Computed values

## hexagonal Ta₂BP in P6₃/mmc, hexagonal
PET-OMAD-S (machine-learned potential) results
enthalpy of formation: -0.88 eV atom⁻¹

## quaternary Heusler GaCoFeCr
DFT (LDA) results
enthalpy of formation: -0.14 eV atom⁻¹

## orthorhombic GaZr₃ in Pmmn, orthorhombic
DFT-r2SCAN results
enthalpy of formation: -0.31 eV atom⁻¹

## rhombohedral Sc₃SbSe₂Te₄ in R3m, rhombohedral
HSE06+D3(BJ) results
enthalpy of formation: -1.25 eV atom⁻¹

## rhombohedral In₂Ga₃P₃Bi₂ in R3m, rhombohedral
rMS-RPBEl results
enthalpy of formation: -0.06 eV atom⁻¹

## HfZrTiS6 in P312
optB88-vdW results
enthalpy of formation: -1.77 eV atom⁻¹

## Ga2AlBSb4 in I-42m
r2SCAN-L results
enthalpy of formation: -0.04 eV atom⁻¹

## tetragonal CuAuMg₄ in I422, tetragonal
DFT-r2SCAN results
enthalpy of formation: -0.28 eV atom⁻¹

## MoGa2Al in I4/mmm
WC results
enthalpy of formation: -0.14 eV atom⁻¹

## tetragonal NiRh₅ in P4/mmm, tetragonal
DFT-PBEsol results
enthalpy of formation: 0.02 eV atom⁻¹

## MgScPdCu in F-43m
DFT-PBEsol results
enthalpy of formation: -0.50 eV atom⁻¹

## rhombohedral Li₆As₂O₆SeS in R3, rhombohedral
DFT-PBEsol results
enthalpy of formation: -1.24 eV atom⁻¹

## cubic PtRuZrSc in F-43m, cubic
DFT-PBEsol results
enthalpy of formation: -0.83 eV atom⁻¹

## monoclinic Pd₂RbK₃O₄ in Cm, monoclinic
DFT-PBEsol results
enthalpy of formation: -1.06 eV atom⁻¹

## hexagonal TiB₂
RPA@r2SCAN results
enthalpy of formation: -1.05 eV atom⁻¹
expt.: formation enthalpy -328 kJ/mol (298 K, calorimetry)

## tetragonal Hf₂SrBa₂O₇ in I4/mmm, tetragonal
MS2 results
remark: doubtful: it includes the strain energy of another functional's geometry
enthalpy of formation: -3.43 eV atom⁻¹

## hexagonal NiYAs in P6₃/mmc, hexagonal
mBEEF results
enthalpy of formation: -1.17 eV atom⁻¹

## orthorhombic Pt₂Pd₆Zr in Immm, orthorhombic
DFT-PBEsol results
enthalpy of formation: -0.46 eV atom⁻¹

## tetragonal GaMoY in P4/nmm, tetragonal
r2SCAN+rVV10 results
enthalpy of formation: -0.40 eV atom⁻¹

## Ge3Sb2SeTe5 in R3m
r2SCAN+rVV10 results
enthalpy of formation: -0.07 eV atom⁻¹

## SrMgHgN2 in I4mm
DFT (LDA) results
enthalpy of formation: -0.42 eV atom⁻¹

## TiHf2NbC4 in Pmm2
DFT-PBEsol results
enthalpy of formation: -0.89 eV atom⁻¹

## BaCu2 in P6/mmm
MS-B86bl results
enthalpy of formation: 0.03 eV atom⁻¹

## tetragonal Ga₅HfTi₂ in I4mm, tetragonal
DFT (LDA) results
enthalpy of formation: -0.41 eV atom⁻¹